- InBiSb2Se6 (Cm): HSE06+D3 mean spacing of neighbouring layers 9.697 Å
- Ba3Au3Ag2 (Cmcm), (110) surface, 8.8 Å film: r²SCAN+D3(BJ)-ATM work function 2.43 eV
- ZnPdLa (P31m), hafnium substitutional on lanthanum (HfLa), 1 out of 9: PBEsol substitutional energy 0.81 eV
- Y5PdCu4 (P4/mmm), (110) surface, 9.7 Å film: HISS work function 3.24 eV
- Cr3Ti3CN5 (P3m1), neutral vacancy on the nitrogen sublattice (VN) (site 4 of 5), 48-atom supercell, referenced to the pure elements: PBEsol (remark: not the ground state; doubtful) defect formation energy 0.35 eV
- P2S3 (Pmn21): r²SCAN+D3(BJ) volume 24.7 Å3/atom
- Cs2MoO2S2 (C2/c), (001) surface, 13.1 Å film: SG4 (remark: doubtful: it includes the strain energy of another functional's geometry) surface energy γ 0.09 J/m^2
- CaSiF6 (Fm-3m), neutral Si vacancy, 32-atom cell, from the pure elements: HSE06 (remark: doubtful: it includes the strain energy of another functional's geometry) defect formation energy 22.95 eV